First-principles data

At the DFT-HSE06 level, NaCu2InTiSe4 [P-42m] shows a volumetric mass density of 4.261 g/cc, a nearest-neighbor distance averaged over all atoms of 2.550 Å, a lattice parameter a of 5.886 Å, a unit-cell parameter c of 7.071 Å and an average of the 4 shortest interatomic distances from the Na site of 2.946 Å. At the DFT-r2SCAN level, WSi2C3 [Cmc21] shows a volumetric mass density of 6.973 g/cc, a nearest-neighbor distance averaged over all atoms of 1.882 Å, a lattice parameter a of 3.151 Å, a b-axis length of 17.54 Å, a unit-cell parameter c of 4.756 Å and an average of the 4 shortest interatomic distances from the W site of 2.131 Å. According to DFT-HSE06, ordered OsAsTe0.5Se0.5 [P-1] has a volumetric mass density of 10.89 g/cc, a nearest-neighbor distance averaged over all atoms of 2.467 Å, a lattice parameter a of 6.202 Å, a b-axis length of 6.231 Å, a unit-cell parameter c of 6.300 Å and an average first-shell bond length around the Os site of 2.540 Å. At the DFT-PBEsol level, Na2PtF6 [P-3m1] shows a volumetric mass density of 5.245 g/cc, a nearest-neighbor distance averaged over all atoms of 2.087 Å, a lattice parameter a of 5.612 Å, a unit-cell parameter c of 4.121 Å and an average of the 12 shortest interatomic distances from the Na site of 2.694 Å.